Within r2SCAN with HSE06 band edges, Cr_Zn in ordered ZnSiAs0.5P1.5 (C2, no. 5) is found to have a zero phonon line (electron capture at charge +1) of 1.36 eV, a relaxation energy (electron capture at charge +1) of 0.12 eV, a mean phonon energy (electron capture at charge +1) of 39 meV, a lower bound on the Huang Rhys factor (electron capture at charge +1) of 3.0, a classical barrier to nonradiative capture (electron capture at charge +1) of 3.28 eV and an emission peak if radiative (electron capture at charge +1) of 1.24 eV.
Within DD-RSH-CAM, Ho_Au in AuPS4 (P-1, no. 2) (1h site at (0.5, 0.5, 0.5)) (remark: 4f levels left out) is found to have a transition level above valence band (+1/0) of 0.44 eV, a transition level below conduction band (+1/0) of 1.98 eV, a transition level above valence band (0/-1) of 1.94 eV, a transition level below conduction band (0/-1) of 0.49 eV, a transition level above valence band (-1/-2) of 2.14 eV and a transition level below conduction band (-1/-2) of 0.29 eV.
The (01-12) face of minrecordite (CaZn(CO3)2) (a half layer of O termination above C, O, a half layer of O and CaZn, from the bulk band edges) was studied in HSE06 hybrid DFT, where its ionization potential equals 8.40 eV.
H_i in ordered Sr0.25Ca0.75O (Pm-3m, no. 221) (growth conditions most conducive to defect formation) was studied in r2SCAN with HSE06 band edges, where its formation energy with Fermi level at valence band top (charge +1) equals -0.97 eV and its formation energy with Fermi level at valence band top (charge -1) equals 5.71 eV.